At the r2SCAN+rVV10 level, neutral Mo on the vanadium site in Mo2VO6 (molybdenum vanadium oxide) in P42/mnm (vs. pure elements, 36 atoms/cell) (remark: doubtful: it includes the strain energy of another functional's geometry) shows a defect formation energy of 2.33 eV.
According to vdW-DF2, Hf3Zr3GaSb2 (hafnium zirconium gallium antimonide) in P-62m has an E_f of -0.39 eV atom⁻¹.
According to MS-PBEl, the (001) facet of HfZr2C3 (hafnium zirconium carbide) in I4/mmm (13.9 Å thin film) has a density of electronic states g(E) within roughly 0.2 eV on either side of the Fermi level of 0.125 states/eV per atom.
At the r2SCAN level, a neutral Mg interstitial in SrMg8Ir4 in I4/mmm (52-atom cell) (remark: doubtful: the result may have an error that comes from the set-up or the analysis) shows a displacement d_max of the most displaced host atom of 2.065 angstrom.
According to r2SCAN+D3(BJ), Ca6ZrSe8 (calcium zirconium selenide) in Fm-3m has a calculated width of the largest electronic gap close to EF of 2.044 eV and a calculated gap between the highest occupied and lowest unoccupied levels of 2.044 eV.
According to PBEsol+D3, the (010) facet of CsBr3 (cesium tribromide) in Pnma (16.4 Å thin film) (remark: doubtful: it includes the strain energy of another functional's geometry) has a surface formation energy of 0.16 J/m^2.
At the rev-vdW-DF2 level, the neutral S self-interstitial in PtSnS2Te2 in Pm (vs. pure elements, 24 atoms/cell) (remark: doubtful: it includes the strain energy of another functional's geometry) shows a defect formation energy of 1.22 eV.
According to r2SCAN, the (010) surface of LiCaGaN2 in P21/c (13.8 Å film) has an electron affinity χ of 1.82 eV.
According to OFR2, a Sn-on-Te substitution in kotulskite (palladium monotelluride) (1/16 substitution) has a density of electronic states g(E) within roughly 0.4 eV on either side of the Fermi level of 0.536 states/eV per atom.
At the PBEsol level, the neutral H interstitial in MoPd4 intermetallic in I4/m (supercell size: 30 atoms, chemical potential limit: Pd-rich) shows a defect formation energy of -0.09 eV.
According to r2SCAN, the (110) facet of K2MnHgCl6 (potassium manganese mercury chloride) in P-1 (10.8 Å thin film) (remark: not the ground state) has a largest local spin magnetic moment μ_spin of 4.478 μ_B.
According to HSE06, the (100) surface of BaSr2Zn4 in Immm (8.8 Å film) (remark: doubtful: it includes the strain energy of another functional's geometry) has a surface formation energy of 0.52 J/m^2.